{"formula": "Lu-doped polar orthorhombic Hf0.5Zr0.5O2 (Pca2₁) with Lu on 6.25% of cation sites and charge-compensating vacancies on 1.56% of O sites", "case": "(111) film with εxx = εyy = +2% in the film plane, one Hf15Zr15Lu2O63 SQS supercell, homogeneous reversal via space group Pbcm, O atoms traversing the cation planes", "xc": "r2SCAN+rVV10", "volume per cation site at the transition state [Å^3]": 33.97, "calculated E_gap (at the transition state) [eV]": 3.86}
{"formula": "Al3Ni2", "sg": "P-3m1", "case": "Zr diffusion by exchange with a vacancy, on the Ni sublattice, in a pair with one Ni vacancy", "xc": "optB86b-vdW on r2SCAN geometries", "remark": "the same calculation in r2SCAN missed its lab check; an upper bound", "activation energy of diffusion at a fixed vacancy concentration [eV]": 1.81}